First-principles data

Cu₂Na₂PH (Pmmn, no. 59) by HSE06 hybrid DFT => average volume per atom 19.8 A^3/atom
Pa₂BaO₆ (P6₃/mcm, no. 193) by r2SCAN meta-GGA => average volume per atom 18.9 A^3/atom
IrNaRbO₄ (P2/c, no. 13) by r2SCAN meta-GGA => D_calc 5.32 g/cc, signed distance to the hull of all other phases (positive above) 24 meV atom⁻¹, cohesive energy of the solid 4.17 eV/atom
Gd₂OCl₄ (P2₁/m, no. 11) by r2SCAN+rVV10 => maximum local magnetic moment 6.90 μB, saturation magnetization 0.00 T, energy of the lowest non-ferromagnetic order relative to the ferromagnetic state -2 meV per magnetic atom
PtNiLi₂O₄ (P2/m, no. 10) by HSE06 hybrid DFT => magnetic moment per atom 0.00 μB per atom
PbZn₄Li₅ (C2, no. 5) by r2SCAN meta-GGA => D_calc 5.36 g/cc, signed distance to the hull of all other phases (positive above) 14 meV atom⁻¹, cohesive energy of the solid 1.91 eV/atom, density of states at the Fermi energy 0.25 per eV per atom
Mg3MnTe4 (Pm) by r2SCAN+rVV10 => magnetic moment per atom 0.00 μB per atom
Tm₂Sr₃O₆ (R3, no. 146) by HSE06 hybrid DFT (remark: 4f levels left out) => calculated direct gap E_g^dir 5.11 eV
Be₄ZnS₅ (I4̄m2, no. 119) by HSE06 hybrid DFT => magnetic moment per atom 0.00 μB per atom
GaF3·2H2O (C2/m) by r2SCAN+rVV10 => calculated direct gap E_g^dir 6.22 eV
full-Heusler HfCo₂Si by DFT (PBE) => average volume per atom 13.2 A^3/atom
GdPd2Ge2 (I4/mmm) by r2SCAN meta-GGA => maximum local magnetic moment 7.13 μB, saturation magnetization 0.00 T, absolute spin polarisation at the Fermi level 0.0 %, energy of the lowest non-ferromagnetic order relative to the ferromagnetic state -9 meV per magnetic atom
VSr₄O₅ (R3̄m, no. 166) by r2SCAN+U+rVV10 => magnetic moment per atom 0.00 μB per atom
Zr₂As (P4/nmm, no. 129) by r2SCAN meta-GGA => average volume per atom 19.8 A^3/atom
Ni₂KTeSe (I4mm, no. 107) by r2SCAN meta-GGA => enthalpy of formation -0.55 eV/atom
RhLiK₂ (Fm3̄m, no. 225) by r2SCAN meta-GGA (remark: the magnetic order is undecided) => maximum local magnetic moment 0.19 μB, saturation magnetization 0.00 T, absolute spin polarisation at the Fermi level 83 %, energy of the lowest non-ferromagnetic order relative to the ferromagnetic state -0.1 meV per magnetic atom
ZrMgLu₂O₆ (P2₁/c, no. 14) by HSE06 hybrid DFT => enthalpy of formation -3.42 eV/atom
MnVMgH₆ (P4/nmm, no. 129), NM calculation by r2SCAN meta-GGA => enthalpy of formation -0.09 eV/atom
strontium hydroxide fluoride (Sr(OH)F) (Cm, no. 8) by r2SCAN+rVV10 => magnetic moment per atom 0.00 μB per atom
dibromogermane (GeH₂Br₂) (C2/c, no. 15) by r2SCAN+D4 => calculated VBM–CBM gap 4.40 eV
BPN₂F₂ (P4̄2₁m, no. 113) by optB86b-vdW => magnetic moment per atom 0.00 μB per atom
PdK₂Br₅ (P4/mmm, no. 123) by HSEsol => calculated VBM–CBM gap 0.93 eV
Bi3O3ClF2 (P4/nmm) by DFT (PBE) => D_calc 7.98 g/cc, cohesive energy of the solid 3.89 eV/atom
MnCO3 (Pnma) by r2SCAN+U => calculated VBM–CBM gap 3.72 eV
Ni₄YCaSi₄ (P4/mmm, no. 123) by r2SCAN meta-GGA => G-modulus 68.3 GPa, Young's modulus (Y) 174 GPa
Ir₃ScC (Pm3̄m, no. 221) by r2SCAN meta-GGA => B_0 269 GPa
Al₄Nb (P4/nmm, no. 129), compare: mixture by DFT (PBE) => DFT-PBE atomic volume 16.17 A^3/atom, energy of formation calculated with the PBE functional -0.311 eV/atom
Sc₂SeS₂ (Immm, no. 71) by derived from diffusion Monte Carlo on cohesion (with LDA's fixed nodes, against r2SCAN) => DMC lowering of the cohesive energy 0.12 eV/atom
AgSbKr₂Cl₆ (Fm3̄m, no. 225) by HSE06 hybrid DFT => calculated VBM–CBM gap 1.17 eV
BeSbF₅ (C2/m, no. 12) by r2SCAN+rVV10 => average volume per atom 16.2 A^3/atom
AlBiSe₃ (Ama2, no. 40) by r2SCAN+rVV10 => average volume per atom 29.2 A^3/atom
Zr₂Li₂As₃ (R3̄m, no. 166), NM calculation by r2SCAN meta-GGA => D_calc 5.26 g/cc, cohesive energy of the solid 4.42 eV/atom, density of states at the Fermi energy 0.27 per eV per atom